Q: What does HSE06 give for Cs₂ThAu₂Se₄ (#12) (remark: doubtful)?
A: The directionally averaged hole effective mass (harmonic mean) is 0.594 m0.

Q: What does r2SCAN+rVV10 give for Li4SrSb2 (R-3m)?
A: The average volume per atom is 23.0 Å³/atom.

Q: What does HSE06 give for V₅FeRu₂ (#65)?
A: The electronic density of states near the Fermi level (within about 0.4 eV) is 0.546 states/eV per atom.

Q: What does r2SCAN+SOC give for Rb₂Cd₂H₄ClF (#139)?
A: The average volume per atom is 17.8 Å³/atom.